DFT results

Crystal, Space group, System, Method, Remark, Result
Bi4SeTe5, P2/m, -, r2SCAN+D4, -, median ħω of optical transitions 2.338 eV
AuSn3Sb, P2_1/c, -, DFT-HSE06, doubtful: it includes the strain energy of another functional's geometry, ΔEf 0.05 eV per atom
TiRuIrSn, Imm2, -, DFT-PBEsol, -, elastic-constant Debye temperature TD 378.1 K
SrNiCuSi (11-20), P-6m2, 8.1 Å film, DFT-r2SCAN, -, mean NN distance 2.470 Å; vertical distance between the film's topmost and bottommost nuclei 7.217 Å; minimum distance between any two atoms 2.216 Å